First-principles data

Q: What does r2SCAN give for an O atom (bonded to 2 Ga and 1 Zn; 2.80 Å from the defect) at an O vacancy holding one H (charge -1; as H on metal; the missing O was bonded to 1 Ga and 2 Zn; nearest metals Ga at 1.8 Å, Zn at 2.1 Å, In at 2.5 Å, Zn at 3.0 Å and Zn at 3.4 Å) in amorphous InGaZnO4 (remark: such values missed their lab check; a learned potential made the glass; metals trap two of the electrons, and in HSE06 such forms are almost never as stable as charge +1; includes a lasting rearrangement of the glass; the sign means little, as η is near 1)?
A: The C_Q(¹⁷O) is 3.51 MHz and the asymmetry η_Q of the quadrupole coupling tensor is 0.92.